Computed values

Task: estimate the PBE result for Bi$_2$Ag$_3$SbS$_6$ [P$\bar{3}$m1] (1.5 GPa).
Answer: change in volume -2.266 %

Q: What does r2SCAN give for Al5BN6 [P3m1] (at 5 GPa)?
A: The change in volume is -2.116 %.

Q: What does LDA give for Pb$_5$Ge$_2$Si$_5$ [P3m1] (6 GPa)?
A: The change in volume is -8.943 %.

Q: What does PBEsol give for δ′-Ti2N [I41/amd] (at 5 GPa)?
A: The change in volume is -2.482 %.

Q: What does PBEsol give for Nb$_3$CS$_2$ [P$\bar{3}$m1] (9 GPa)?
A: The change in volume is -4.132 %.

Q: What does PBE give for Ga$_2$MgSiO$_6$ [P$\bar{6}$m2] (1.5 GPa)?
A: The change in volume is -1.274 %.

Q: What does PBEsol give for TaSbO$_5$ [I4mm] (12 GPa)?
A: The change in volume is -9.076 %.

Q: What does PBEsol give for MgCaTe$_2$Se$_8$ [I$\bar{4}$] (2 GPa)?
A: The change in volume is -3.452 %.

Q: What does PBE give for Si$_3$P$_4$ [P6$_3$/m] (3 GPa)?
A: The change in volume is -3.641 %.

Task: estimate the PBEsol result for wurtzite gallium antimonide (1 GPa).
Answer: change in volume -1.897 %

Q: What does PBE give for HfSi3C2Ge2 [P3m1] (at 12 GPa)?
A: The change in volume is -7.792 %.

Q: What does PBEsol give for Ta2NbN3 [P-62m] (at 8 GPa)?
A: The change in volume is -2.310 %.

Q: What does PBEsol give for GaInSb$_2$ [P3m1] (3 GPa)?
A: The change in volume is -5.548 %.

Q: What does PBEsol give for In3P2Sb [I-4m2] (at 4.5 GPa)?
A: The change in volume is -6.600 %.

Q: What does rev-vdW-DF2 give for MoSeTe [P6$_3$mc] (4 GPa)?
A: The change in volume is -6.929 %.

Q: What does r2SCAN give for BVO4 [I-4] (at 2 GPa) (remark: doubtful)?
A: The change in volume is -10.02 %.

Q: What does PBEsol give for CoIrMn$_2$ [C2/m] (7.5 GPa) (remark: not the ground state)?
A: The change in volume is -2.259 %.

Q: What does PBEsol give for InBAsSb [R3m] (3 GPa)?
A: The change in volume is -4.178 %.

Q: What does PBE give for R-phase bismuth ferrite (6 GPa)?
A: The change in volume is -5.287 %.

Q: What does PBE give for Nb$_4$HfN$_5$ [I4/mmm] (3 GPa)?
A: The change in volume is -1.017 %.

Q: What does PBEsol give for Ni3Cu4 [I4/mmm] (at 16 GPa)?
A: The change in volume is -6.818 %.

Task: estimate the r2SCAN result for Al$_2$BN$_3$ [P6$_3$mc] (8 GPa).
Answer: change in volume -3.102 %

Q: What does PBEsol give for Fe$_2$RuBiO$_6$ [R3] (5 GPa) (remark: not the ground state)?
A: The change in volume is -4.391 %.

Task: estimate the PBEsol result for ZnSnO$_3$ (zinc metastannate) [R32] (10 GPa).
Answer: change in volume -5.104 %